cubic silicon (Si) in Fd-3m, Ti interstitial at the 90° Shockley partial dislocation, Burgers vector 1/6⟨112⟩, line along ⟨110⟩, glide plane (111), core structure: glide set, with the single-period reconstruction, one defect per 15.4 Å of line by HSE06 on r2SCAN geometries (remark: the same calculation in r2SCAN missed its lab check; the clean core has a lower form, which was corrected for) → segregation energy to the dislocation for charge state +1, sign chosen so that positive means attraction 0.36 eV, segregation energy to the dislocation for charge state 0, sign chosen so that positive means attraction 0.64 eV
Ir monomer at a close-packed step on Ag(100) by DFT-PBEsol (remark: the same calculation in r2SCAN+rVV10 missed its lab check on metal adatoms; the adatom is metastable, as it's lower once it enters or rearranges the surface) → E_ads(step foot) relative to the gas-phase atom (negative = exothermic) -5.222 eV